Calculated properties

- Fe2WO6 [Pbcn, No. 60], element: Fe: PBEsol+U+V (U and V by linear response) maximum local magnetic moment (PBEsol+U+V) 3.90 Bohr magnetons